Simulation summary

1. Ba$_{3}$Zn$_{2}$NpO$_{9}$ (P$\bar{3}$m1): r2SCAN meta-GGA states at the Fermi level 0.13 per eV per atom
2. V2MoRh9 (R3m): r2SCAN meta-GGA states at the Fermi level 0.60 per eV per atom
3. Sc$_{3}$Pd$_{2}$Al$_{7}$ (R$\bar{3}$m): r2SCAN meta-GGA states at the Fermi level 0.47 per eV per atom
4. CaMg$_{2}$Cu$_{9}$ (R$\bar{3}$m): r2SCAN meta-GGA states at the Fermi level 0.30 per eV per atom
5. Y$_{3}$FeAg (P2$_{1}$/m): r2SCAN meta-GGA states at the Fermi level 0.65 per eV per atom
6. Pd$_{6}$AgSn (P4/mmm): r2SCAN meta-GGA states at the Fermi level 0.73 per eV per atom
7. La$_{5}$AgGa$_{4}$ (P4/mmm): r2SCAN meta-GGA states at the Fermi level 0.57 per eV per atom
8. MoCr$_{2}$Ga (Ama2): r2SCAN meta-GGA states at the Fermi level 0.47 per eV per atom